First-principles data

Q: What does rev-vdW-DF2 give for the bond-breaking step MoO2F2* → MoOF2* + O* on boron-precovered molybdenum (110), 23.2 B nm⁻² (1.12 nm² of surface per periodic cell) (remark: this method missed its lab check on clean surfaces' barriers)?
A: The transition-state level on the energy profile, with the gas-phase reactant as zero is -1.08 eV.

Task: estimate the RPBE//rev-vdW-DF2 result for CH4* → CH3* + H* on Ru(0001).
Answer: transition-state level on the energy profile, with the gas-phase reactant as zero 1.08 eV

Task: estimate the optB88-vdW//rev-vdW-DF2 result for SiH3OC(CH3)(CHC(CH3)(O))* → SiH3* + acac* on Ir(111) (acac: acetylacetonate) (remark: the same calculation in rev-vdW-DF2 missed its lab check; the path may rise further; the barrier may be far too high, as the path may not begin at the reactant's lowest pose; it probably has a faster way to split; only an estimate, as no saddle converged; further bonds break past the saddle).
Answer: transition-state level on the energy profile, with the gas-phase reactant as zero -1.01 eV

Task: estimate the RPBE//rev-vdW-DF2 result for the reaction SiF3I* → SiF3* + I* on Si-terminated C54-TiSi2(111).
Answer: transition-state level on the energy profile, with the gas-phase reactant as zero 0.63 eV

Task: estimate the RPBE//rev-vdW-DF2 result for the reaction SiI3N(C(CH3)(NCH(CH3)2))(CH(CH3)2)* → iPr-amd* + SiI3* on Ni/Si-terminated NiSi(111) (iPr-amd: N,N'-diisopropylacetamidinate) (remark: only an estimate, as no saddle converged).
Answer: transition-state level on the energy profile, with the gas-phase reactant as zero 1.59 eV

Q: What does RPBE//rev-vdW-DF2 give for the reaction Rh(EtCp)(chd)* → Rh(chd)* + (EtCp)* on Rh(111) (chd: 1,3-cyclohexadiene) (remark: the path may rise further; only an estimate, as no saddle converged)?
A: The transition-state level on the energy profile, with the gas-phase reactant as zero is 1.19 eV.

Q: What does RPBE//rev-vdW-DF2 give for SiF3I_ad → SiF2I_ad + F_ad on IrSi (011) (Si-terminated, axes b < a < c) (remark: the path may rise further; only an estimate, as no saddle converged; further bonds break past the saddle)?
A: The transition-state level on the energy profile, with the gas-phase reactant as zero is 0.93 eV.

Q: What does optB88-vdW//rev-vdW-DF2 give for AlF2I* → AlFI* + F* on Al/Ir-terminated IrAl(110) (remark: the same calculation in rev-vdW-DF2 missed its lab check)?
A: The transition-state level on the energy profile, with the gas-phase reactant as zero is -1.62 eV.

Q: What does RPBE//rev-vdW-DF2 give for the reaction MoOCl4* → MoOCl3* + Cl* on Si-terminated tetragonal MoSi2(112) precovered with 12.1 O per nm² (1.24 nm² cell) (remark: the layer has a lower arrangement that the search missed; the surface itself rearranges; may include a further rebuilding of the surface; any barrier to entering the layer is left out; the top lies below the separated reactants or products)?
A: The transition-state level on the energy profile, with the gas-phase reactant as zero is -0.58 eV.

Task: estimate the r2SCAN+rVV10//rev-vdW-DF2 result for the reaction Cu(iPr-amd)* → Cu* + iPr-amd* on Al-terminated θ-CuAl2(001) precovered with 21.9 Cu per nm² (1.83 nm² cell, iPr-amd: N,N'-diisopropylacetamidinate) (remark: the same calculation in rev-vdW-DF2 missed its lab check on clean surfaces' barriers; the saddle has no imaginary mode on a rigid slab; the surface itself rearranges; counts from the reactant's rearranged layer; the layer is metastable).
Answer: transition-state level on the energy profile, with the gas-phase reactant as zero -5.04 eV and ΔEa,app (covered − clean), with gas-phase reference states -1.10 eV

Q: What does optB88-vdW//rev-vdW-DF2 give for the reaction SiI3OC(CH3)(CHC(CH3)(O))* → SiI2OC(CH3)(CHC(CH3)(O))* + I* on Si-terminated NiSi2(111) (remark: the same calculation in rev-vdW-DF2 missed its lab check)?
A: The transition-state level on the energy profile, with the gas-phase reactant as zero is -1.71 eV.

Task: estimate the rev-vdW-DF2 result for the reaction Ni(acac)2* → Ni(CH3C(O)CC(CH3)O)(acac)* + H* on Al/Ni-terminated NiAl(110) precovered with 1.2 acac per nm² (1.64 nm² cell, acac: acetylacetonate) (remark: this method missed its lab check on clean surfaces' barriers; any barrier to entering the layer is left out).
Answer: transition-state level on the energy profile, with the gas-phase reactant as zero -0.12 eV

Task: estimate the rev-vdW-DF2 result for C2H2* → CHC* + H* on Hf/N-terminated HfN(100) (remark: this method missed its lab check).
Answer: transition-state level on the energy profile, with the gas-phase reactant as zero -0.87 eV

Task: estimate the RPBE//rev-vdW-DF2 result for AlFI2* → AlI2* + F* on Al/Co-terminated CoAl(110) (remark: the barrier may be too low, as DFT didn't follow the whole path).
Answer: transition-state level on the energy profile, with the gas-phase reactant as zero -0.29 eV

Task: estimate the RPBE//rev-vdW-DF2 result for the reaction SiClI3* → SiI3* + Cl* on Si-terminated ZrSi2(021) (axes c < a < b) (remark: the path may rise further; only an estimate, as no saddle converged; the top lies below the separated reactants or products).
Answer: transition-state level on the energy profile, with the gas-phase reactant as zero 0.22 eV

Task: estimate the RPBE//rev-vdW-DF2 result for dissociation of adsorbed Ta(CH3)3Cl2 into Ta(CH2)(CH3)2Cl2* and H* on Si-terminated TaSi2(10-12) (remark: the barrier may be too low, as DFT didn't follow the whole path).
Answer: transition-state level on the energy profile, with the gas-phase reactant as zero 1.43 eV